Computed values

With LAK on r2SCAN geometries, we obtain for an H atom (neighbours Ga at 1.62 Å (which has 3 O), Zn at 1.90 Å (3 O); nearest O at 2.74 and 2.78 Å) at an O vacancy holding two H (charge +2; as one H on metal and a hydroxyl; the missing O was bonded to 2 Ga and 1 Zn; nearest metals Ga at 1.7 Å, Zn at 2.0 Å, Ga at 2.9 Å, Zn at 3.0 Å and Ga at 3.3 Å) in amorphous gallium-zinc oxide (1:5 Ga:Zn) (remark: such values missed their lab check, which had only other elements; a learned potential made the glass) a NQCC C_Q for ²H of 0.065 MHz and a quadrupole asymmetry parameter η of 0.30.
With HSE06 on r2SCAN geometries, we obtain for an H atom (neighbours Ga at 1.58 Å (which has 3 O), Ga at 2.13 Å (4 O); nearest O at 2.35 and 2.74 Å) at an O vacancy holding one H (charge +1; as H on metal; the missing O was bonded to 3 Ga; nearest metals Ga at 1.9 Å, Ga at 2.0 Å, Ga at 2.1 Å, Ga at 3.0 Å and Ga at 3.5 Å) in amorphous Ga-Zn oxide (Ga:Zn = 5:1) (remark: such values missed their lab check, which had only other elements; a learned potential made the glass) a NQCC C_Q for ²H of 0.083 MHz and a quadrupole asymmetry parameter η of 0.17.
With r²SCAN, we obtain for an H atom (neighbours Zn at 1.66 Å (which has 3 O), In at 1.87 Å (5 O); nearest O at 2.69 and 2.70 Å) at an O vacancy holding one H (charge +1; as H on metal; the missing O was bonded to 1 In and 2 Zn; nearest metals Zn at 1.9 Å, In at 1.9 Å, Zn at 1.9 Å, Ga at 3.5 Å and Ga at 3.7 Å) in amorphous In-Ga-Zn oxide (In:Ga:Zn = 1:2:1) (remark: such values missed their lab check, which had only other elements; a learned potential made the glass; includes a lasting rearrangement of the glass) a NQCC C_Q for ²H of 0.074 MHz and a quadrupole asymmetry parameter η of 0.10.
Calculations on an H atom (neighbours Zn at 1.61 Å (which has 3 O), Zn at 1.64 Å (3 O); nearest O at 2.50 and 2.71 Å) at interstitial H (charge -1; as H on metal; nearest metals Zn at 1.6 Å, Zn at 1.6 Å, In at 2.9 Å, In at 2.9 Å and In at 3.2 Å) in amorphous indium-zinc oxide (1:1 In:Zn) with LAK on r2SCAN geometries (remark: such values missed their lab check, which had only other elements; a learned potential made the glass; usually not the lowest form at this charge; includes a lasting rearrangement of the glass) yield a NQCC C_Q for ²H of 0.065 MHz and a quadrupole asymmetry parameter η of 0.58.
With r²SCAN, we obtain for an H atom (of a hydroxyl; nearest O at 0.975 and 1.97 Å; its O has Ga at 1.88 Å (which has 4 O), Ga at 2.02 Å (5 O)) at interstitial H (charge -1; as a hydroxyl; nearest metals Ga at 2.4 Å, Ga at 2.4 Å, In at 3.0 Å, In at 3.0 Å and Zn at 3.3 Å) in amorphous In-Ga-Zn-O (In:Ga:Zn = 3:1:1) (remark: such values missed their lab check, which had only other elements; a learned potential made the glass; metals trap two of the electrons, and in HSE06 such forms are almost never as stable as charge +1; includes a lasting rearrangement of the glass) a NQCC C_Q for ²H of 0.260 MHz and a quadrupole asymmetry parameter η of 0.10.
With HSE06 on r2SCAN geometries, we obtain for an H atom (neighbours In at 1.80 Å (which has 5 O); nearest O at 2.58 and 2.70 Å; H at 1.87 Å) at two interstitial H from a split H2 (charge 0; as one H on metal and a hydroxyl; the metals nearest to either H are In at 1.8 Å, Ga at 2.3 Å, In at 2.7 Å, In at 2.7 Å and In at 2.8 Å) in amorphous indium-gallium oxide (1:1 In:Ga) (remark: such values missed their lab check, which had only other elements; a learned potential made the glass) a NQCC C_Q for ²H of 0.044 MHz and a quadrupole asymmetry parameter η of 0.11.
Calculations on an H atom (neighbours In at 1.77 Å (which has 4 O); nearest O at 2.40 and 2.43 Å; H at 2.25 Å) at an O vacancy holding two H (charge 0; as two H on metals; the missing O was bonded to 1 In, 1 Ga and 1 Zn; nearest metals Ga at 1.7 Å, Zn at 2.1 Å, In at 2.3 Å, Ga at 3.3 Å and Ga at 3.7 Å) in amorphous In-Ga-Zn-O (In:Ga:Zn = 1:4:1) with LAK on r2SCAN geometries (remark: such values missed their lab check, which had only other elements; a learned potential made the glass) yield a NQCC C_Q for ²H of 0.054 MHz and a quadrupole asymmetry parameter η of 0.19.
Calculations on an H atom (of a hydroxyl; nearest O at 1.001 and 2.83 Å; its O has Ga at 1.86 Å (which has 4 O), In at 2.11 Å (6 O)) at interstitial H (charge -1; as a hydroxyl; nearest metals Ga at 2.2 Å, Ga at 2.3 Å, In at 2.7 Å, Ga at 3.3 Å and Ga at 3.6 Å) in amorphous indium-gallium oxide (1:5 In:Ga) with r²SCAN (remark: such values missed their lab check, which had only other elements; a learned potential made the glass; the structure isn't a minimum in HSE06; it may ionize in a larger cell; metals trap two of the electrons, and in HSE06 such forms are almost never as stable as charge +1) yield a NQCC C_Q for ²H of 0.211 MHz and a quadrupole asymmetry parameter η of 0.08.
With LAK on r2SCAN geometries, we obtain for an H atom (neighbours Ga at 1.64 Å (which has 3 O), Zn at 1.89 Å (4 O); nearest O at 2.64 and 2.66 Å) at an O vacancy holding one H (charge +1; as H on metal; the missing O was bonded to 1 Ga and 3 Zn; nearest metals Ga at 1.8 Å, Zn at 2.1 Å, Zn at 2.4 Å, Zn at 2.5 Å and In at 3.2 Å) in amorphous In-Ga-Zn oxide (In:Ga:Zn = 3:2:1) (remark: such values missed their lab check, which had only other elements; a learned potential made the glass) a NQCC C_Q for ²H of 0.068 MHz and a quadrupole asymmetry parameter η of 0.28.
Calculations on an H atom (neighbours Zn at 1.56 Å (which has 2 O); nearest O at 2.84 and 3.00 Å) at an O vacancy with one H 2.6 Å away (charge -1; as H on metal; the missing O was bonded to 4 Zn; the metals nearest to the vacant site are Zn at 1.5 Å, Zn at 1.6 Å, Zn at 1.8 Å, Zn at 2.1 Å and Zn at 3.5 Å) in amorphous gallium-zinc oxide (1:2 Ga:Zn) with LAK on r2SCAN geometries (remark: such values missed their lab check, which had only other elements; a learned potential made the glass; metals trap two of the electrons, and in HSE06 such forms are almost never as stable as charge +1) yield a NQCC C_Q for ²H of 0.069 MHz and a quadrupole asymmetry parameter η of 0.01.
With HSE06 on r2SCAN geometries, we obtain for an H atom (of a hydroxyl; nearest O at 0.972 and 2.20 Å; its O has In at 2.12 Å (which has 6 O), Ga at 2.17 Å (6 O), In at 2.52 Å (4 O)) at interstitial H (charge -1; as a hydroxyl; nearest metals In at 2.5 Å, Ga at 2.7 Å, In at 2.8 Å, In at 2.8 Å and Ga at 2.9 Å) in amorphous indium-gallium oxide (2:1 In:Ga) (remark: such values missed their lab check, which had only other elements; a learned potential made the glass; it may ionize in a larger cell; metals trap two of the electrons, and in HSE06 such forms are almost never as stable as charge +1; includes a lasting rearrangement of the glass) a NQCC C_Q for ²H of 0.282 MHz and a quadrupole asymmetry parameter η of 0.03.
With r²SCAN, we obtain for an H atom (of a hydroxyl; nearest O at 0.985 and 1.70 Å; its O has Ga at 1.89 Å (which has 5 O), Zn at 1.95 Å (4 O)) at interstitial H (charge -1; as a hydroxyl; nearest metals Zn at 2.4 Å, Zn at 2.5 Å, Ga at 2.5 Å, In at 2.8 Å and Ga at 3.0 Å) in amorphous In-Ga-Zn-O (In:Ga:Zn = 2:1:3) (remark: such values missed their lab check, which had only other elements; a learned potential made the glass; metals trap two of the electrons, and in HSE06 such forms are almost never as stable as charge +1; includes a lasting rearrangement of the glass) a NQCC C_Q for ²H of 0.225 MHz and a quadrupole asymmetry parameter η of 0.12.
Calculations on an H atom (neighbours Zn at 1.68 Å (which has 3 O), Zn at 1.77 Å (4 O); nearest O at 2.55 and 2.73 Å; H at 1.73 Å) at two interstitial H from a split H2 (charge 0; as one H on metal and a hydroxyl; the metals nearest to either H are Zn at 1.7 Å, Zn at 1.8 Å, In at 2.7 Å, Zn at 2.7 Å and Zn at 2.7 Å) in amorphous In-Ga-Zn-O (In:Ga:Zn = 5:1:6) with LAK on r2SCAN geometries (remark: such values missed their lab check, which had only other elements; a learned potential made the glass) yield a NQCC C_Q for ²H of 0.045 MHz and a quadrupole asymmetry parameter η of 0.81.
Calculations on an H atom (of a hydroxyl; nearest O at 0.990 and 1.70 Å; its O has In at 2.08 Å (which has 5 O), In at 2.24 Å (6 O)) at interstitial H (charge -1; as a hydroxyl; nearest metals In at 2.6 Å, In at 2.6 Å, In at 3.0 Å, In at 3.0 Å and Ga at 3.2 Å) in amorphous In-Ga oxide (In:Ga = 3:1) with HSE06 on r2SCAN geometries (remark: such values missed their lab check, which had only other elements; a learned potential made the glass; it may ionize in a larger cell; metals trap two of the electrons, and in HSE06 such forms are almost never as stable as charge +1; includes a lasting rearrangement of the glass) yield a NQCC C_Q for ²H of 0.217 MHz and a quadrupole asymmetry parameter η of 0.13.
With LAK on r2SCAN geometries, we obtain for an H atom (of a hydroxyl; nearest O at 0.997 and 1.75 Å; its O has Ga at 1.91 Å (which has 4 O), In at 2.29 Å (6 O), In at 2.52 Å (4 O)) at interstitial H (charge -1; as a hydroxyl; nearest metals Ga at 2.3 Å, Ga at 2.3 Å, Ga at 2.7 Å, In at 2.8 Å and In at 2.9 Å) in amorphous In-Ga-Zn-O (In:Ga:Zn = 2:3:1) (remark: such values missed their lab check, which had only other elements; a learned potential made the glass; metals trap two of the electrons, and in HSE06 such forms are almost never as stable as charge +1) a NQCC C_Q for ²H of 0.199 MHz and a quadrupole asymmetry parameter η of 0.10.
Calculations on an H atom (neighbours Zn at 1.62 Å (which has 3 O), Zn at 1.75 Å (3 O); nearest O at 2.51 and 2.81 Å) at an O vacancy with one H 3.2 Å away (charge -1; as H on metal; the missing O was bonded to 4 Zn; the metals nearest to the vacant site are Zn at 1.5 Å, Zn at 1.6 Å, Zn at 2.0 Å, Zn at 2.7 Å and Zn at 3.2 Å) in amorphous indium-zinc oxide (1:3 In:Zn) with LAK on r2SCAN geometries (remark: such values missed their lab check, which had only other elements; a learned potential made the glass; it may ionize in a larger cell; metals trap two of the electrons, and in HSE06 such forms are almost never as stable as charge +1) yield a NQCC C_Q for ²H of 0.053 MHz and a quadrupole asymmetry parameter η of 0.60.